{"compound": "GaCd2AgO4(100) slab", "space_group": "I-42m", "system": "10.2 Å thick layer", "method": "r2SCAN", "mean distance to the nearest neighbour [Å]": 1.967, "distance between the film's outermost nuclei [Å]": 9.651, "shortest distance between two atoms [Å]": 1.803}
{"compound": "Al2Cs2P2S(010) slab", "space_group": "C2/m", "system": "5.9 Å thick layer", "method": "HSE06", "mean distance to the nearest neighbour [Å]": 2.586, "distance between the film's outermost nuclei [Å]": 5.016, "shortest distance between two atoms [Å]": 2.229}